DFT results

At the HSE06 level, Au<sub>7</sub>AgCuSn<sub>3</sub> (Imm2) (+2.4% strain applied along the [010] axis) shows a calculated band gap of 0.00 eV.

According to PBEsol, AgScInAl (Pmmm) (-1.5% strain applied along the [010] axis) has a calculated band gap of 0.00 eV.

According to HSE06, hexagonal boron nitride (+1.5% uniaxial deformation along [1-100], cell otherwise fixed) has a calculated band gap of 4.70 eV. As measured, unstrained BN (hexagonal, P63/mmc) has a band gap of 6.4 eV (approximate).

According to PBEsol, In<sub>5</sub>Ga<sub>2</sub>P<sub>6</sub>As (R3m) (remark: doubtful: the gap is so narrow that the bands may be crossed or inverted) has a calculated band gap of 0.12 eV.

According to HSE06, IrPTe (Pmn2<sub>1</sub>) has a calculated band gap of 0.95 eV.

According to HSE06, Mg2 S1 Se1 Te6 Zn6 (Cm, monoclinic) has a calculated band gap of 2.22 eV.

According to PBEsol+D3(BJ), ZnHg<sub>4</sub>STe<sub>4</sub> (Imm2) has a calculated band gap of 0.00 eV.

According to PBEsol, V<sub>15</sub>Fe (Cmmm) (at 4 GPa) has a calculated band gap of 0.00 eV.

At the HSE06+D3 level, C<sub>10</sub>H<sub>12</sub>P<sub>2</sub>O<sub>4</sub> (P-1) (at 0.5 GPa) shows a calculated band gap of 4.80 eV.

According to HSE06, AgGeSeF (P4/nmm) has a calculated band gap of 1.67 eV.

At the r2SCAN+D4 level, C<sub>12</sub>H<sub>12</sub>Br<sub>2</sub>Cl<sub>2</sub>CuN<sub>2</sub> (P-1) (+3% equibiaxial strain in (001)) shows a calculated band gap of 1.31 eV.

At the HSE06 level, LiAgHgSiS<sub>4</sub> (Pc) shows a calculated band gap of 2.45 eV.